Task: estimate the HSE06+D3(BJ) result for monoclinic C8H18N2Se4 (C2/m) (remark: doubtful).
Answer: hole mass (harmonic mean over directions) 2.306 m_e

Q: What does LDA give for tetragonal Rb2MoOCl5 (I4mm) (-1% (110) biaxial strain) (remark: doubtful: the gap is so narrow that the bands may be inverted)?
A: The hole mass (harmonic mean over directions) is 2.207 m_e.

Q: What does LDA (VWN) give for double perovskite Sr2CoNbO6 (Fm-3m) (remark: doubtful)?
A: The hole mass (harmonic mean over directions) is 2.942 m_e.

Q: What does r2SCAN+D4 give for triclinic C16H30Si2 (P-1)?
A: The hole mass (harmonic mean over directions) is 3.053 m_e.

Task: estimate the TASK result for SiGe (P-6m2) (+0.75% biaxial strain in the (10-10) plane).
Answer: hole mass (harmonic mean over directions) 0.197 m_e

Task: estimate the PBEsol result for Rb4Te3Se (Pm).
Answer: hole mass (harmonic mean over directions) 0.575 m_e

Task: estimate the MS2 result for tetragonal ordered W0.75Mo0.25O3 (I4mm) (remark: doubtful).
Answer: hole mass (harmonic mean over directions) 1.608 m_e

Q: What does vdW-DF-cx give for trigonal ordered In0.5Ga0.5P (P3m1) (ε_biax = +1.5% in the (0001) plane, all other strains zero)?
A: The hole mass (harmonic mean over directions) is 0.156 m_e.

Q: What does r2SCAN+D3(BJ)-ATM give for hexachlorobenzene (C6Cl6) (+1% (100) biaxial strain)?
A: The hole mass (harmonic mean over directions) is 3.117 m_e, the energy relative to the unstrained cell is 0.167 meV/atom and the mean in-plane stress, positive in tension is 0.153 GPa.

Task: estimate the r2SCAN+D3(BJ) result for triclinic CH8N4O4Se (P-1) (at the lattice parameters of CH8N4O4S) (remark: doubtful).
Answer: hole mass (harmonic mean over directions) 4.973 m_e

Q: What does PBEsol give for tetragonal Na3SeO4F (I4/mcm) (remark: doubtful)?
A: The hole mass (harmonic mean over directions) is 2.374 m_e.

Q: What does PBEsol+D3(BJ) give for monoclinic C6H9N3S2 (P21) (pressure: 1.5 GPa)?
A: The hole mass (harmonic mean over directions) is 4.126 m_e.

Q: What does rVV10 give for monoclinic C2H6Hg2O6Te2 (C2/c) (pressure: 6 GPa)?
A: The hole mass (harmonic mean over directions) is 1.049 m_e.

Q: What does r²SCAN give for hexagonal RbScS2 (P63/mmc)?
A: The hole mass (harmonic mean over directions) is 0.617 m_e.

Task: estimate the TPSS result for orthorhombic Ge2H6O2S (Cmcm) (uniaxially strained by -2.25% along [010], zero transverse strain) (remark: doubtful).
Answer: hole mass (harmonic mean over directions) 1.554 m_e

Q: What does r²SCAN give for tetragonal Pb2HFBr2 (P-4m2)?
A: The hole mass (harmonic mean over directions) is 0.559 m_e.

Q: What does mTASK give for Xe (Fm-3m) (remark: doubtful)?
A: The hole mass (harmonic mean over directions) is 2.725 m_e.

Task: estimate the PBEsol result for triclinic CuAs2O6 (P-1) (at the lattice parameters of CuV2O6) (remark: doubtful).
Answer: hole mass (harmonic mean over directions) 2.909 m_e

Q: What does GFN1-xTB (tight binding) give for InB6As7 (R3)?
A: The hole mass (harmonic mean over directions) is 0.215 m_e, the shear modulus (Hill average) is 88.97 GPa, the Young's modulus (Hill average) is 217.3 GPa, the elastic constant C11 is 254.1 GPa and the elastic constant C12 is 62.54 GPa.

Q: What does r2SCAN+D3(BJ) give for Mg2Al2Se5 (P-3m1) (+3% shear strain between [1-100] and [0001])?
A: The hole mass (harmonic mean over directions) is 0.758 m_e, the energy relative to the unstrained cell is 0.733 meV/atom and the shear stress is 0.301 GPa.

Q: What does AK13 give for Au2In2Te3S (C2)?
A: The hole mass (harmonic mean over directions) is 0.300 m_e.

Task: estimate the HLE17 result for triclinic C26H10F2N4S2 (P-1) (remark: doubtful).
Answer: hole mass (harmonic mean over directions) 2.486 m_e

Q: What does TM give for monoclinic C3H6N6O5 (P21/c) (pressure: 6 GPa)?
A: The hole mass (harmonic mean over directions) is 5.350 m_e.

Q: What does PBEsol give for YInCO (P63mc)?
A: The hole mass (harmonic mean over directions) is 0.505 m_e and the median energy of the optical transitions is 4.487 eV.

Q: What does PBEsol give for Cs6TaNbS8 (P-43m)?
A: The hole mass (harmonic mean over directions) is 2.036 m_e and the median energy of the optical transitions is 6.040 eV.

Q: What does revTPSS give for cubic Kr (Fm-3m) (remark: doubtful)?
A: The hole mass (harmonic mean over directions) is 2.871 m_e.

Q: What does r²SCAN give for SrIn2SnO6 (R-3) (+1% biaxial strain in the (0001) plane) (remark: doubtful)?
A: The hole mass (harmonic mean over directions) is 2.573 m_e.

Task: estimate the LDA result for C6H8N8O8 (C2/m) (at 3 GPa).
Answer: hole mass (harmonic mean over directions) 1.137 m_e

Task: estimate the rMS-RPBEl result for rhombohedral CB4Cl6O (R3m) ([0001]–[11-20] shear strain: +4.5%) (remark: doubtful).
Answer: hole mass (harmonic mean over directions) 4.730 m_e

Task: estimate the r²SCAN result for H4MnAs3NS6 (R3) (+0.75% biaxial strain in the (0001) plane).
Answer: hole mass (harmonic mean over directions) 2.001 m_e, largest spin moment on one atom 4.448 μB, energy relative to the unstrained cell 0.434 meV/atom and mean in-plane stress, positive in tension 0.500 GPa

Q: What does r2SCAN+D3(BJ) give for orthorhombic C6H10N2O4 (Ibam) (pressure: 2 GPa)?
A: The hole mass (harmonic mean over directions) is 3.843 m_e.

Q: What does rVV10 give for C2Cl16Si6 (P-1) (at 3 GPa) (remark: doubtful)?
A: The hole mass (harmonic mean over directions) is 2.619 m_e.